First-principles data

DFT-r2SCAN run on Mg₂CoGa₃(001) (No. 63) finished: surface energy = 0.87 J/m2
DFT-r2SCAN run on Dy5Co2Ru (I4/mcm) finished: modulus of rigidity = 21 GPa, elastic modulus (E) = 58 GPa
r2SCAN+rVV10 run on Ni₂MnTe₃ (No. 59) finished: maximum local moment m_max = 3.71 Bohr magnetons, saturation magnetic polarisation Js = 0.00 T, magnitude of the spin polarisation P at the Fermi energy = 0.00 %, E(lowest non-FM order) − E(FM) = -30 meV per magnetic atom
r2SCAN+rVV10 run on K2WSe4 (Pnma) finished: net magnetic moment μ = 0.00 μ_B/atom